Simulation summary

ordered SrCuSb₀.₅As₀.₅ in Imma, orthorhombic
functional: HSE06
remark: doubtful: it includes the strain energy of another functional's geometry
E_mix (ref. SrCuAs and SrCuSb, both P4/nmm): 12.15 meV/atom